Simulation summary

Crystal & Space group & Case & Functional & Result \\
\hline
monoclinic CaHBO3 & P21/c & biaxial ε∥ = -1%, (001) plane & GGA-PBE & maximum first-shell bond length around calcium 2.416 Å; lattice strain Δd/d0 of the (001) planes 1.217 % \\
orthorhombic CaBa2As2 & Cmc21 & biaxial ε∥ = +2.4%, (001) plane & GGA-PBEsol & maximum first-shell bond length around calcium 3.032 Å; lattice strain Δd/d0 of the (001) planes -2.719 % \\
orthorhombic MgCaAsI & Pmm2 & biaxial ε∥ = +2%, (001) plane & GGA-PBEsol & maximum first-shell bond length around calcium 3.131 Å; lattice strain Δd/d0 of the (001) planes -2.912 % \\
monoclinic Ca2SiO4 & P21/c & -3% uniaxial strain parallel to [100] & GGA-PBEsol & maximum first-shell bond length around calcium 2.618 Å; average lateral strain 1.041 % \\
orthorhombic Ti3SrCa2O9 & Amm2 & -3% uniaxial strain parallel to [100] & GGA-PBEsol & maximum first-shell bond length around calcium 2.889 Å; average lateral strain 1.247 % \\
orthorhombic Ga2CaS4 & Cccm & +1.5% uniaxial strain parallel to [100] & GGA-PBEsol & maximum first-shell bond length around calcium 3.012 Å; average lateral strain -0.328 % \\
diopside (MgCaSi2O6) & C2/c & -1.5% uniaxial strain parallel to [010] & GGA-PBE & maximum first-shell bond length around calcium 2.801 Å; average lateral strain 0.345 % \\
orthorhombic InCa2 & Pnma & biaxial ε∥ = +1%, (001) plane & GGA-PBEsol & maximum first-shell bond length around calcium 3.951 Å; lattice strain Δd/d0 of the (001) planes -0.595 % \\
orthorhombic Ca2K3SbO6 & Fddd & -2.4% uniaxial strain parallel to [010] & GGA-PBEsol & maximum first-shell bond length around calcium 2.463 Å; average lateral strain 0.635 % \\
CaSrTi2O6 & Pmm2 & +1.5% uniaxial strain along [100] & GGA-PBE & maximum first-shell bond length around calcium 2.445 Å; average lateral strain -0.644 % \\
orthorhombic SnCa & Cmcm & +2% uniaxial strain parallel to [001] & GGA-PBE & maximum first-shell bond length around calcium 3.808 Å; average lateral strain -0.494 % \\
orthorhombic CuCaOS & Pmmm & at p = 15 GPa & GGA-PBE & maximum first-shell bond length around calcium 2.676 Å; change in cell volume -15.21 % \\
orthorhombic Co2CaCO & Fmmm & - & GGA-PBE & maximum first-shell bond length around calcium 3.075 Å \\
orthorhombic Ca3SiO & Imma & biaxial ε∥ = +1%, (001) plane & GGA-PBE & maximum first-shell bond length around calcium 2.403 Å; lattice strain Δd/d0 of the (001) planes -0.482 % \\
monoclinic GaAl7CaBa & P2 & biaxial ε∥ = +1%, (010) plane & GGA-PBE & maximum first-shell bond length around calcium 3.634 Å; lattice strain Δd/d0 of the (010) planes -0.918 % \\
CaAgZn & C2/m & +0.75% biaxial strain in the (001) plane & GGA-PBEsol & maximum first-shell bond length around calcium 3.832 Å; lattice strain Δd/d0 of the (001) planes -0.762 % \\